Simulation summary

HSE06 with independent particles, at long wavelengths run on orthorhombic Ga3B17N18 (Amm2, No. 38), wavelength: 589 finished: n(0) (HSE06, IPA) = 1.64, Δn(ω→0) (IPA on HSE06 bands) = 0.255
HSE06 run on KCaSiS3 (C2/m) finished: total magnetic moment per atom = 0.0 μB/atom
r2SCAN+rVV10 run on Sr7Ge5N4 (P21/m) finished: V/N = 23 Å3/atom
Boltzmann equation in r2SCAN+U, with Be's mass set to 24.3 run on cubic BeCoCr4O8 (F-43m, No. 216), temperature: 300, mass of: Be, mass: 24.3 (remark: without scattering by spins) finished: r2SCAN+U Boltzmann-transport lattice thermal conductivity κ_lat at 300 K, averaged over x, y and z, with the mass of one element artificially changed = 15.62 W/m-K, phonon thermal conductivity κ_ph in the best heat-conducting direction at 300 K with the mass of one atomic species altered (Boltzmann transport, r2SCAN with a Hubbard U correction) = 15.62 W/m-K, minimum over directions of the lattice thermal conductivity κ_l at 300 K from r2SCAN+U Boltzmann transport with mass substitution on one element = 15.62 W/m-K, ratio of highest to lowest directional lattice thermal conductivity at 300 K from the Boltzmann transport equation with r2SCAN+U and a modified atomic mass for one element = 1.00, average κ_L without isotope scattering at 300 K (r2SCAN+U BTE, one element's mass changed) = 15.73 W/m-K, lattice thermal conductivity along the a axis at 300 K from the Boltzmann transport equation using r²SCAN+U, with the mass of one element altered = 15.62 W/m-K
r2SCAN run on Os4Al7Ge (P4mm) finished: shear modulus of elasticity = 110 GPa, modulus of elasticity in tension = 279 GPa
r2SCAN run on tetragonal DyCuZnSi2 (I-4m2, No. 119) finished: K_0 = 111 GPa
r2SCAN+rVV10 run on rhombohedral GeSe (R3m) finished: mass per unit volume = 5.48 g/cm³, decomposition energy (negative if stable) = 54 meV/atom, cohesive energy = 3.56 eV per atom; vs experiment: GeSe (Pnma): density = 5.6 g/cm³, cohesive energy = 642 kJ/mol (heats of formation)
r2SCAN run on trigonal Li2CaBi2 (P-3m1, No. 164) finished: ω_p,mid/ω_p,max (principal values) = 0.56, solar absorption efficiency of a flat surface = 50 %, visible light transmittance of a film 10 nm thick = 77 %, localized surface plasmon resonance quality factor −ε_1/ε_2 at 633 nm = 1.02, reflectance (633 nm) = 46 %, 633 nm reflectivity contrast between light polarizations = 55 points
r2SCAN+rVV10 run on orthorhombic CdGa4As2Se4 (C222, No. 21) finished: mass per unit volume = 5.29 g/cm³, decomposition energy (negative if stable) = 18 meV/atom, cohesive energy = 3.37 eV per atom
r2SCAN run on YVB4 (P6/mmm) finished: total magnetic moment per atom = 0.0 μB/atom
r2SCAN run on rhombohedral Na4Tl4Al6Si6O24BrF (R3, No. 146) finished: shear modulus of elasticity = 29 GPa, modulus of elasticity in tension = 74 GPa
r2SCAN+rVV10 run on cubic Sr2AgSb (Fm-3m, No. 225) finished: V/N = 31 Å3/atom
r2SCAN+rVV10 run on cubic TlLaSe2 (Fd-3m, No. 227) finished: K_0 = 43 GPa
HSE06 run on tetragonal CsLiWO4 (I-4, No. 82) finished: computed minimum vertical gap between the valence and conduction bands = 6.21 eV, computed energy gap including spin-orbit interaction = 6.20 eV, mass per unit volume = 4.39 g/cm³, decomposition energy (negative if stable) = -35 meV/atom
r2SCAN run on PdIn (Pm-3m) finished: ω_p,mid/ω_p,max (principal values) = 1, solar absorption efficiency of a flat surface = 30 %, visible light transmittance of a film 10 nm thick = 45 %, localized surface plasmon resonance quality factor −ε_1/ε_2 at 633 nm = 0.59, reflectance (633 nm) = 48 %, 633 nm reflectivity contrast between light polarizations = 0 points
r2SCAN+rVV10 run on hexagonal TbCo3B2 (P6/mmm, No. 191) finished: shear modulus of elasticity = 142 GPa, modulus of elasticity in tension = 349 GPa